[DFT (r2SCAN)] UCuP2 (space group I4/mmm): U local moment = 2.07 μB
[DFT (r2SCAN)] CrMnAgS₄ (space group No. 74): Ag local moment = -0.06 μB, Mn local moment = 3.28 μB, Cr local moment = 2.74 μB
[r2SCAN+U] MoCrLaO₆ (space group No. 163): Cr local moment = 2.40 μB, Mo local moment = 0.09 μB
[r2SCAN+rVV10] Zn₂PdBa₈ (space group No. 12): Zn local moment = 0.07 μB
[r2SCAN+rVV10] PuGdSe₂ (space group No. 166): Gd local moment = 7.03 μB, Pu local moment = -5.15 μB
[DFT (r2SCAN)] Zr3Fe5Co3Al (space group R3m): Co local moment = 1.51 μB, Al local moment = -0.10 μB
[DFT (r2SCAN)] Cs₄PaO₁₁C₃ (space group No. 15): Pa local moment = 0.17 μB
[DFT (r2SCAN)] K2NiF4-type RuBa₂O₄ (space group No. 139): Ru local moment = 1.14 μB
[r2SCAN+rVV10] UAc₃Tl₃S₈ (space group No. 166): U local moment = 1.90 μB
[DFT (r2SCAN)] GaMnCu₂ (space group No. 225): Cu local moment = 0.04 μB, Mn local moment = 3.80 μB, Ga local moment = -0.06 μB
[DFT (r2SCAN)] Am₂PuO₆ (space group No. 164): Pu local moment = 3.43 μB, Am local moment = 4.96 μB
[DFT (r2SCAN)] BaEuCu2P2 (space group P-3m1): Eu local moment = 6.76 μB, P local moment = -0.04 μB
[DFT (r2SCAN)] Cu₂CoSc₅ (space group No. 55): Co local moment = -0.61 μB
[r2SCAN+U] CuBiCsF₆ (space group No. 1): Cu local moment = 0.79 μB
[DFT (r2SCAN)] CoNiSb₂S₂ (space group No. 4): Ni local moment = 0.53 μB, Co local moment = 0.64 μB
[DFT (r2SCAN)] Ni₂FeCr (space group No. 123): Cr local moment = 2.83 μB, Fe local moment = -2.89 μB, Ni local moment = -0.09 μB
[DFT (r2SCAN)] Sr3Ni2Zn2As4 (space group P-3m1): Ni local moment = 0.23 μB
[DFT (r2SCAN)] Fe₅Ta₄Hf (space group No. 123): Hf local moment = -0.30 μB
[DFT (r2SCAN)] ZnCo₄Hf₃ (space group No. 166): Zn local moment = -0.06 μB
[r2SCAN+rVV10] ThGdKTe₆ (space group No. 38): Gd local moment = 7.05 μB
[DFT (r2SCAN)] Rh₃PuC (space group No. 221): Pu local moment = 4.68 μB, Rh local moment = -0.05 μB, C local moment = 0.05 μB
[r2SCAN+rVV10] Mn2CrS6 (space group C2/m): Mn local moment = 3.01 μB, Cr local moment = 2.56 μB
[DFT (r2SCAN)] RuMn₂Ti₃ (space group No. 123): Mn local moment = 2.09 μB, Ru local moment = 0.16 μB
[r2SCAN+U] Rb2NaNpBr6 (space group P21/c): Np local moment = 3.77 μB
[DFT (r2SCAN)] CoFe₁₅ (space group No. 221): Co local moment = 1.92 μB
[DFT (r2SCAN)] AlCo₃Mn₂ (space group No. 65): Mn local moment = 2.95 μB, Al local moment = -0.10 μB
[r2SCAN+U+rVV10] AgV2Br6 (space group P-31m): V local moment = 2.26 μB, Br local moment = -0.03 μB
[r2SCAN+U] WInLiF₆ (space group No. 15): W local moment = 0.93 μB
[DFT (r2SCAN)] Ni₉Cr₂Sb (space group No. 123): Cr local moment = 2.58 μB
[DFT (r2SCAN)] Ba2PuRuO6 (space group Fm-3m): Pu local moment = 3.43 μB, Ru local moment = -1.07 μB, O local moment = -0.11 μB
[DFT (r2SCAN)] Ni₄CoLa (space group No. 65): La local moment = -0.13 μB, Co local moment = 1.92 μB
[r2SCAN+U] Ca₂MgFeC₄O₁₂ (space group No. 2): Fe local moment = 3.50 μB